Compound & Theory & Remark & Result \\
\hline
lone niobium atom on a free-standing one-layer 1T-TiS2 membrane with one missing S atom in the top face & r2SCAN+rVV10 & this method missed its lab check & energy relative to the free atom (at the transition state for passing through) -3.94 eV; energy relative to bulk Nb (at the transition state for passing through) 2.82 eV; energy relative to an adatom on the pristine sheet (at the transition state for passing through) 1.67 eV \\
isolated Ta atom on suspended defect-free single-layer 2H-MoS2, strained 4% biaxially in tension & RPBE on r2SCAN+rVV10 geometries & the same calculation in r2SCAN+rVV10 missed its lab check; the highest hop lies on one face, not in the crossing & energy relative to the free atom (at the transition state for passing through) -1.79 eV \\
single Sr atom on suspended 1H-MoS2 monolayer with three S-column vacancies surrounding a single ring & HSE06+rVV10 on r2SCAN+rVV10 geometries & the same calculation in r2SCAN+rVV10 missed its lab check & energy relative to the free atom (at the transition state for passing through) -0.58 eV; energy relative to an adatom on the pristine sheet (at the transition state for passing through) 1.00 eV \\
one Pb atom on substrate-free monolayer 1H-MoTe2 with an isolated O_Te point defect in the top Te sublayer & RPBE on r2SCAN+rVV10 geometries & the same calculation in r2SCAN+rVV10 missed its lab check; the saddle is unconfirmed & energy relative to the free atom (at the transition state for passing through) 1.81 eV; energy relative to an adatom on the pristine sheet (at the transition state for passing through) 2.46 eV \\